Calculated properties

SrCo2Ge2 (space group I4/mmm), (101) surface, 3.7 Å film
functional: PBEsol
work function φ: 4.6 eV

SnReS4 (space group P-6m2), I substituting for S (next to 3 Re), 1 in 16
functional: MACE-MPA-0 (machine-learned potential)
remark: doubtful: it includes the strain energy of another functional's geometry
ΔE_sub: 0.6 eV

Tl6SeI5 (space group Imm2), long dopant–dopant distance
functional: LDA
remark: doubtful: it includes the strain energy of another functional's geometry
pair binding energy (negative = bound): -0.137 eV

ordered Hf0.5Zr0.5SSe (space group P-3m1), neutral sulfur vacancy (V(S)), 24-atom supercell, elemental reference states
functional: PBE+D3(BJ)
energy of formation: 4.0 eV

TlCl (space group Fm-3m), (001)-oriented surface, 16.3 Å thick
functional: PBE
valence band maximum below the vacuum level: 5.5 eV

In2Sn2O6IBr (space group Fmmm)
functional: r2SCAN+D3(BJ)
remark: doubtful: it includes the strain energy of another functional's geometry
mixing energy relative to InSnO3Br and InSnO3I in the Pmmm structure: 7.034 meV per atom

Al2O3 (space group R3m), (11-20) surface, 4.5 Å film
functional: r2SCAN
average nearest-neighbour interatomic distance: 1.763 angstrom
vertical distance between the film's topmost and bottommost nuclei: 4.155 angstrom
minimum interatomic distance: 1.710 angstrom

rock salt PbTe, antimony-for-tellurium substitution (Sb(Te)), site fraction 1/16
functional: r2SCAN
remark: doubtful
ΔE_sub: 1.4 eV

ordered W0.5Mo0.5SeTe (space group P3m1), scandium-for-tungsten substitution (Sc(W)), site fraction 1/4
functional: PBEsol0
calculated largest eigenvalue gap in the neighborhood of the Fermi level: 0.922 eV
calculated electronic gap between occupied and empty levels: 0.922 eV
total spin magnetic moment of the cell: 1 Bohr magnetons
largest local magnetic moment (spin contribution): 0.224 Bohr magnetons

Ga3AlAs4 (space group I-42m), neutral As-on-Al antisite, 40-atom cell
functional: HSE06@PBE
calculated largest eigenvalue gap in the neighborhood of the Fermi level: 0.699 eV
calculated electronic gap between occupied and empty levels: 0.593 eV
expt.: Ga0.75Al0.25As (alloy, F-43m): band gap = 1.81 eV (film, 300 K, direct, reflectivity)

Al2GaPAs2 (space group P1)
functional: GFN1-xTB (tight binding)
isotropic aggregate VP: 5.309 km s⁻¹
S-wave velocity of the polycrystalline material: 2.849 km s⁻¹
elastic Debye temperature θD: 337.8 K

ordered Sn0.0625Ge0.0625Si0.875 (space group P-42m), neutral silicon vacancy (V(Si)) (site 3 of 5), 32-atom supercell, elemental reference states
functional: PET-OMat-S (machine-learned potential)
energy of formation: 2.9 eV

HfSSe (space group P21/m)
functional: HSEsol
calculated smallest direct gap: 1.342 eV

TiVSi4 (space group Amm2), (010) surface, 5.2 Å film
functional: PBE
DOS near EF (about ±0.2 eV): 0.768 states/eV per atom

rock salt AgCl, (001)-oriented surface, 11.2 Å thick
functional: PBEsol
EA: 4.7 eV
expt.: AgCl (Fm-3m): electron affinity = 3 eV

Pb2SSe (space group P4/mmm), (110) surface, 8.9 Å film
functional: PET-OMat-S (machine-learned potential)
specific surface energy: 0.2 J m-2